Crystal; Symmetry; System; Functional; Outward shift δz of outer Zn atoms with respect to mid-slab [Å]; Outward shift δz of outer Al atoms with respect to mid-slab [Å]
(10-12) AlZnY surface; P63/mmc; terminated by ZnAl over 2 Y; r2SCAN meta-GGA; -0.46; -0.34